Calculated properties

## Hf2 In2 Ti1 Zr3 (No. 69)
vdW-DF-cx results
remark: doubtful: it includes the strain energy of another functional's geometry
mixing enthalpy with respect to P4/mmm HfTi₂In and P4/mmm HfZr₂In: 12.39 meV per atom

## TaMoSSe3 (P3m1), neutral Ta vacancy (next to 3 S and 3 Se), 48-atom cell
HSE06+D3(BJ) results
electronic density of states near the Fermi level (within about 0.4 eV): 0.219 states/eV per atom

## V2MnBr6 (C2/m), sheet, 1 layer
SOGGA results
remark: not the ground state
ionization potential: 4.47 eV

## O8 Se1 Te3 (No. 6)
r2SCAN+D3(BJ) results
remark: doubtful: the cell and its end members may not have kept one structure
mixing enthalpy with respect to Pmc21 SeO₂ and Pmc21 TeO₂: 1.537 meV per atom

## In1 O3 Sb1, Hg substitutional on In (Hg_In) in a sheet, 1 out of 6
r2SCAN results
total magnetic moment per cell: 1 Bohr magnetons
largest on-site spin moment: 0.070 Bohr magnetons

## CsHS2O7 (P-1), N substituting for O (site 7 of 7), 1 in 28
vdW-DF2 results
remark: doubtful: it includes the strain energy of another functional's geometry
substitutional energy: 3.89 eV

## Al1 Co1 Hf1 Ir1 (No. 119)
PBEsol+DMFT results
largest persistent d-electron local moment in the paramagnet: 0.711 Bohr magnetons
largest instantaneous d-electron local moment: 1.515 Bohr magnetons
mass enhancement m*/m: 2.288

## B5 N4 P1 (No. 82)
mBEEF results
harmonic mean of the directional hole effective masses: 0.551 m_0

## Ga3S4 (I41/amd), neutral Ga vacancy (4-fold site), 28-atom cell
PBEsol results
electronic density of states near the Fermi level (within about 0.4 eV): 0.131 states/eV per atom

## Ba1 Cu2 In1 S4 (No. 121), Al substitutional on In (Al_In), 1 out of 4
BEEF-vdW results
remark: doubtful: it includes the strain energy of another functional's geometry
substitutional energy: -1.45 eV

## TlSe-type KInS₂, (101) surface plane, 12.6 Å slab
PBEsol+D3 results
remark: doubtful: it includes the strain energy of another functional's geometry
γ_surf: 0.66 J/m²

## FeIr4 (C2/m), Cu substituting for Fe, 1 in 6
HSE06 results
electronic density of states near the Fermi level (within about 0.4 eV): 0.537 states/eV per atom
spin polarisation of the electronic states near the Fermi level: -0.40 %
total magnetic moment per cell: 3.715 Bohr magnetons
largest on-site spin moment: 3.627 Bohr magnetons

## Mg2Cr2O7 (C2/m), (110) surface, 4.9 Å film
LDA results
calculated E_gap: 0.00 eV

## LaIr4Ge6 (I-42m)
PBEsol results
B_0: 164 GPa

## Ni1 O4 Ta1 (No. 109), (110) surface plane, 11.6 Å slab
r2SCAN+rVV10 results
largest on-site spin moment: 1.054 Bohr magnetons

## Cd7SnS2Se6 (P1), neutral Se-on-S antisite (next to 6 Cd), 32-atom cell, from the pure elements
vdW-DF2 results
remark: doubtful: it includes the strain energy of another functional's geometry
E_form: 0.58 eV